Computed values

Formula; System; Method; Remark; Result
indium zinc oxide (amorphous, 2 In per 1 Zn); In atom (bonded to 6 O at 2.09 to 2.40 Å), defect-free, quenched sample 5; HSE06 on r2SCAN geometries; "such values missed their lab check, which had only other elements; a learned potential made the glass"; nuclear quadrupole interaction constant C_Q(¹¹⁵In) 175 MHz
amorphous In2O3; "In atom (bonded to 5 O; to 6 O without the defect; 2.54 Å from the defect) at an O vacancy (charge 0; the missing O was bonded to 4 In; nearest metals In at 2.0 Å, In at 2.2 Å, In at 2.5 Å, In at 2.5 Å and In at 3.4 Å)"; DFT (r2SCAN); "such values missed their lab check, which had only other elements; a learned potential made the glass; it may ionize in a larger cell"; "nuclear quadrupole interaction constant C_Q(¹¹⁵In) -305 MHz; asymmetry parameter of the nuclear quadrupole interaction 0.41"